Computed values

At the r2SCAN level, Sc<sub>3</sub>Pd<sub>4</sub>Sn (P4/mmm) shows a C<sub>abs</sub>/V of a small sphere in water (400–700 nm) of 23 μm²/μm³ and a C<sub>abs</sub>/V of a small sphere in water (700–1350 nm) of 6.2 μm²/μm³.